Calculated properties

formula; space group; case; functional; result
1T-hafnium disulfide; -; Ti at the Hf position (Ti_Hf), site fraction 1/9; PBE+D3(BJ); substitution energy E_sub 1.0 eV
lithium niobite (LiNbO2); -; N at the O position (N_O), site fraction 1/16; SevenNet-0+D3(BJ) (machine-learned potential); substitution energy E_sub 2.9 eV
ScCoTe (scandium cobalt telluride); No. 216; (110) face, 10.7-Å-thick slab; DFT (PBE); IP 3.5 eV
Ti2Ni2GeSi(010); No. 11; 7.3-Å-thick slab; DFT (PBEsol); E_vac − EF 4.5 eV